Benchmark for dhcp Nd (P63/mmc)

Density. Calculations give 6.73 g/cm³ with DFT-r2SCAN. Measurements give 6.9 g/cm³ (double hexagonal close packed, pycnometry) and 7.003 g/cm³ (double hexagonal, 298 K).

Bulk modulus. Calculations give 33 GPa with DFT-r2SCAN. Experiment gives 31.8 GPa (α, double close-packed hexagonal, 300 K), 32.7 GPa (measurement temperature between 1 and 300 K), 32.552 GPa (298 K, isothermal) and 32.67 GPa (hexagonal).

Shear modulus. Calculations give 18 GPa with DFT-r2SCAN. Measurements give 16.3 GPa (hexagonal).